First-principles data

Ge₅C [P1̄], Va_Ge⁰ defect (site 4 of 5), 24-site supercell by DFT (PBE) => average outward relaxation of the first-neighbor shell around the defect -0.391 Å, largest atomic shift in the host crystal 0.730 Å
Hf₃N₄ [I4̄3d], Va_Hf⁰ defect, 28-site supercell by r2SCAN meta-GGA => average outward relaxation of the first-neighbor shell around the defect 0.360 Å, largest atomic shift in the host crystal 0.561 Å
KRbAu2 [Fm-3m], neutral Rb vacancy, 32-atom cell by r2SCAN meta-GGA => average outward relaxation of the first-neighbor shell around the defect 0.120 Å, largest atomic shift in the host crystal 0.207 Å
Ga6InAlN8 [P-42m], neutral N vacancy (next to 1 Al and 3 Ga), 32-atom cell by DFT (PBEsol) => average outward relaxation of the first-neighbor shell around the defect -0.026 Å, largest atomic shift in the host crystal 0.044 Å
1T-SnS₂, Sn_S⁰ defect, 27-atom simulation cell, +1% equibiaxial strain parallel to (0001) by PBE+D3(BJ) => average outward relaxation of the first-neighbor shell around the defect -0.025 Å, largest atomic shift in the host crystal 0.190 Å
W₃MoSe₈ [P6̄m2], Va_Se⁰ defect (site 2 of 4), 36-site supercell by PBE+D3(BJ) => average outward relaxation of the first-neighbor shell around the defect -0.077 Å, largest atomic shift in the host crystal 0.087 Å
zircon-type LuVO4 [I41/amd], neutral Lu vacancy, 36-atom cell by r2SCAN meta-GGA => average outward relaxation of the first-neighbor shell around the defect 0.083 Å, largest atomic shift in the host crystal 0.141 Å
Hf2TiSe6 [C2/m], neutral Se vacancy (next to 1 Hf and 2 Ti), 27-atom cell by r2SCAN+D3(BJ) => average outward relaxation of the first-neighbor shell around the defect 0.356 Å, largest atomic shift in the host crystal 0.394 Å
ZnCr₂O₂Se₂ [Cm], Va_Cr⁰ defect (site 2 of 3), 28-site supercell by DFT (PBEsol) => average outward relaxation of the first-neighbor shell around the defect 0.267 Å, largest atomic shift in the host crystal 1.067 Å
MgSn₂GeO₄ [Pm], Va_O⁰ defect (next to 1 Ge, 2 Mg and 1 Sn), 32-site supercell by rVV10 => average outward relaxation of the first-neighbor shell around the defect 0.056 Å, largest atomic shift in the host crystal 0.228 Å
InCu₃O₂ [R3̄m], Va_O⁰ defect, 24-site supercell by DFT (PBEsol) => average outward relaxation of the first-neighbor shell around the defect -0.042 Å, largest atomic shift in the host crystal 1.135 Å
Ge₇Si₅ [P1], Va_Si⁰ defect (next to 4 Ge), 36-site supercell by DFT (PBEsol) => average outward relaxation of the first-neighbor shell around the defect -0.357 Å, largest atomic shift in the host crystal 0.547 Å
Si [P-1], neutral Si vacancy (site 4 of 4), 32-atom cell by DFT (PBEsol) => average outward relaxation of the first-neighbor shell around the defect -0.530 Å, largest atomic shift in the host crystal 1.997 Å
LiF [I4/mmm], Va_F⁰ defect, 32-atom simulation cell, +0.5% equibiaxial strain parallel to (001) by DFT (PBE) => average outward relaxation of the first-neighbor shell around the defect 0.039 Å, largest atomic shift in the host crystal 0.041 Å
CuSnF₆ [P1̄], Va_F⁰ defect (site 3 of 3), 32-site supercell by DFT (PBEsol) => average outward relaxation of the first-neighbor shell around the defect 0.051 Å, largest atomic shift in the host crystal 0.612 Å
Ti₃MoAl₈ [Imm2], Va_Al⁰ defect (site 7 of 8), 24-site supercell by DFT (PBEsol) => average outward relaxation of the first-neighbor shell around the defect -0.005 Å, largest atomic shift in the host crystal 0.173 Å
WMoB4 [R3m], neutral B vacancy (site 3 of 4), 24-atom cell by DFT-LDA => average outward relaxation of the first-neighbor shell around the defect -0.059 Å, largest atomic shift in the host crystal 0.061 Å
Pb₃ZrTi₂O₉ [P4mm], Va_O⁰ defect (site 6 of 6), 30-site supercell by DFT-LDA => average outward relaxation of the first-neighbor shell around the defect 0.285 Å, largest atomic shift in the host crystal 0.285 Å
Ti₂MoWH₂ [Cm], W_Mo⁰ defect, 24-site supercell by DFT (PBEsol) => average outward relaxation of the first-neighbor shell around the defect 0.011 Å, largest atomic shift in the host crystal 0.033 Å
Al₄Hf₃C₆ [R3̄m], Al_Hf⁰ defect (site 2 of 2), 52-site supercell by DFT (PBEsol) => average outward relaxation of the first-neighbor shell around the defect -0.014 Å, largest atomic shift in the host crystal 0.032 Å
MgZn₅O₆ [P3m1], Va_Zn⁰ defect (site 2 of 5), 36-site supercell by DFT (PBEsol) => average outward relaxation of the first-neighbor shell around the defect 0.315 Å, largest atomic shift in the host crystal 0.492 Å
MgZn₄O₅ [R3m], Va_O⁰ defect (site 2 of 5), 30-site supercell by DFT (PBE) => average outward relaxation of the first-neighbor shell around the defect -0.119 Å, largest atomic shift in the host crystal 0.174 Å
WMo₃Se₆Te₂ [P3m1], W_Se⁰ defect (site 2 of 6), 36-site supercell by rev-vdW-DF2 => average outward relaxation of the first-neighbor shell around the defect -0.164 Å, largest atomic shift in the host crystal 0.177 Å
WMoSe₃Te [P3m1], Se_W⁰ defect (next to 6 Se), 36-site supercell by PBE+D3(BJ) => average outward relaxation of the first-neighbor shell around the defect 0.131 Å, largest atomic shift in the host crystal 0.199 Å
CuPt-ordered In₂PAs [R3m], Va_As⁰ defect, 28-site supercell by DFT (PBE) => average outward relaxation of the first-neighbor shell around the defect -0.223 Å, largest atomic shift in the host crystal 0.466 Å
SnSi₄C₅ [R3m], C_Si⁰ defect (site 4 of 4), 30-site supercell by DFT (PBEsol) => average outward relaxation of the first-neighbor shell around the defect -0.233 Å, largest atomic shift in the host crystal 0.238 Å
CsLiSO4 [P63], neutral S vacancy, 28-atom cell by DFT (PBE) => average outward relaxation of the first-neighbor shell around the defect -0.238 Å, largest atomic shift in the host crystal 0.447 Å
Si₂CGe [P4̄m2], Si_C⁰ defect, 32-site supercell by DFT (PBEsol) => average outward relaxation of the first-neighbor shell around the defect 0.342 Å, largest atomic shift in the host crystal 0.344 Å
Ge₃Si₅ [Cm], Va_Si⁰ defect (site 1 of 5), 32-site supercell by DFT (PBEsol) => average outward relaxation of the first-neighbor shell around the defect -0.361 Å, largest atomic shift in the host crystal 0.509 Å
In₂Ga₂P₃Sb [Cmm2], Sb_Ga⁰ defect, 32-site supercell by DFT (PBEsol) => average outward relaxation of the first-neighbor shell around the defect 0.201 Å, largest atomic shift in the host crystal 0.380 Å
TaVC [P3m1], Va_C⁰ defect, 27-site supercell by DFT (PBE) => average outward relaxation of the first-neighbor shell around the defect 0.066 Å, largest atomic shift in the host crystal 0.104 Å
SnGe₂SiO₈ [Cmmm], Va_O⁰ defect (next to 2 Ge and 1 Sn), 24-site supercell by r2SCAN meta-GGA => average outward relaxation of the first-neighbor shell around the defect -0.174 Å, largest atomic shift in the host crystal 0.684 Å